First-principles data

orthorhombic indium monosulfide(001) (t$_{film}$ = 3.9 Å) was studied in PBEsol, where its electron affinity equals 4.15 eV.

ordered LaMg$_{0.25}$Zn$_{0.75}$ in Im$\bar{3}$m, #229 was studied in PW91 (remark: doubtful: it includes the strain energy of another functional's geometry), where its energy of mixing from LaZn and LaMg in the Pm-3m structure equals 21.82 meV/atom.

Ti$_{2}$Al$_{5}$ in R$\bar{3}$m, #166 was studied in optB88-vdW, where its density of states within about 0.4 eV of the Fermi level equals 0.653 states/eV per atom.

Ge$_{7}$C in Cm, #8 was studied in PBEsol, where its formation energy equals 0.27 eV/atom.